Simulation summary

compound & case & functional & remark & result \\
\hline
(V_N + O) near the interface of polar-oriented Al0.25Ga0.75N with overlying Si3N4 & in the Al0.25Ga0.75N layer, 1.4 Å from its metal-polar (0001) boundary with Si3N4 (interface 1) & HISS & one site in one model; shallow levels aren't counted & stable charge state at the VBM of Al0.25Ga0.75N 1 e; stable charge state for the Fermi level at the Al0.25Ga0.75N conduction band minimum -1 e \\
N vacancy near the interface of SiO2 on polar Al0.25Ga0.75N surfaces & 1.3 Å into the Al0.25Ga0.75N from interface 1, the metal face, (0001), of Al0.25Ga0.75N against SiO2, at a site bonded to 1 Al + 3 Ga & hybrid DFT (HSE06) & one site in one model; shallow levels aren't counted; the defect moves or rebonds away from this site & stable charge state at the VBM of Al0.25Ga0.75N 3 e \\